DFT results

TlYSe2 in R-3m by r2SCAN+rVV10 -> energy required to release solid Se 1.90 eV per atom, first-stage gravimetric selenium release capacity 8.8 %
Bi3InSe6 in No. 160 by r2SCAN+rVV10 (remark: the crystal is unstable) -> energy required to release solid Se 0.59 eV per atom